DFT results

With PBEsol on HSE06 geometries, we obtain for a substitutional Y impurity at the Si site (Y_Si) in 4H-silicon carbide (4H polytype, charge 0, spin 1/2, on the quasi-cubic site of Si, about Cs symmetry, nucleus: Si with 4 C at 1.87 to 1.89 Å, 4.46 Å from the atom with the most spin, mean of 2 alike) (remark: rough, as it's sensitive to the k-mesh; the isotropic part lacks core polarization) an isotropic hyperfine interaction with the ²⁹Si nucleus of -0.45 MHz and an anisotropic ²⁹Si hyperfine constant b (A∥ = a + 2b) of -2.62 MHz. Calculations on a defect pair of a N-on-O antisite and the O vacancy (N_O–V_O) in orthorhombic disilicon dinitride oxide (Si2N2O) [Cmc21, no. 36] (charge +2, spin 1/2, about Cs symmetry, nucleus: Si with 1 O at 1.61 Å and 3 N at 1.70 to 1.75 Å, 4.18 Å from the atom with the most spin, mean of 2 alike) with DD-PBE0 on HSE06 geometries (remark: the isotropic part lacks core polarization) yield an isotropic hyperfine interaction with the ²⁹Si nucleus of -3.42 MHz and an anisotropic ²⁹Si hyperfine constant b (A∥ = a + 2b) of -0.60 MHz.